Task: estimate the r²SCAN+rVV10 result for a 5-atom Rh cluster on bare hexagonal La2O3(0001) (lowest heaped or upright form).
Answer: shortest Rh-Rh distance within the cluster 2.41 Å, shortest distance to a surface O atom 2.06 Å, net Bader charge on the cluster -0.05 e, net Hirshfeld spin moment on the cluster 2.8 μB and adhesion energy against the free cluster frozen in this shape (positive if bound) 5.98 eV